DFT results

CdCl<sub>2</sub>H<sub>3</sub>O<sub>3</sub>Y [P2<sub>1</sub>/m] by HSE06+D3 -> calculated band-gap energy 2.70 eV
aluminum vanadate [C2/m] by DFT-HSE06 -> calculated band-gap energy 3.83 eV